Simulation summary

ordered ZnS0.5Se0.5 in P-4m2 | PBEsol+D3 | calculated widest gap near the Fermi level 1.553 eV | calculated gap between filled and empty levels 1.553 eV